Calculated properties

Task: estimate the r2SCAN ΔSCF on r2SCAN+rVV10 geometries result for an N atom (bonded to 2 C and Mo; 3.1 Å above the adsorbate-free surface's top heavy atom; one of 2 alike) of intact adsorbed Mo(NMe2)4 on amorphous Si3N4 with areal densities of 4.3 × 10¹⁴ NH2/cm² and 4.3 × 10¹⁴ NH/cm² (at a coverage of 0.86/nm²) (remark: not checked against measurements; one small patch, and a learned potential made the glass; the surface is metastable, as it has a lower form; partly dissociated, with a bond stretched by over 18%; a bond of the surface opens).
Answer: core-level N 1s binding-energy shift (relative to N bonded to 2 C and Mo in gaseous Mo(NMe2)4) -0.08 eV, initial-state part of the N 1s shift (relative to N bonded to 2 C and Mo in gaseous Mo(NMe2)4) 0.87 eV and final-state (screening) part of the N 1s shift (relative to N bonded to 2 C and Mo in gaseous Mo(NMe2)4) -0.95 eV

Task: estimate the r2SCAN+rVV10 result for SrTiO3 with the perovskite structure ((001) film at +3% biaxial strain, space group Ima2, pseudocubic axes a ≤ b) (remark: not checked against measurements; the cell is polar, so this may be a frozen ferroelectric's response; omits the quantum motion that keeps real SrTiO3 non-polar).
Answer: ionic contribution to the polarization based on formal charges 29.9 μC/cm2